First-principles data

Crystal, System, Theory, Remark, Result
H-covered GaN(0001) surface with (2×2) periodicity and N adatoms, "neutral Zn atom on Ga's site, surface cell area 1.05 nm²", r²SCAN+rVV10, includes a rearrangement of the surface; the polar slab has an unscreened field, mean length of the Zn atom's bonds to the host (in the top atomic layer (a site that bears an adatom)) 1.96 Å
clean AlN(10-10), "reaction Zn (adatom) + Al (top layer) → Zn (top layer) + Al (adatom) (incorporation of an adatom), 1.23 nm² cell", r²SCAN+rVV10, -, mean length of the Zn atom's bonds to the host (as an adatom) 2.63 Å; mean length of the Zn atom's bonds to the host (in the top layer) 1.94 Å
clean InN(11-20) surface, "reaction Zn (adatom) + In (top layer) → Zn (top layer) + In (adatom) (incorporation of an adatom), surface cell area 1.40 nm²", r²SCAN+rVV10, -, mean length of the Zn atom's bonds to the host (as an adatom) 2.52 Å; mean length of the Zn atom's bonds to the host (in the top layer) 1.96 Å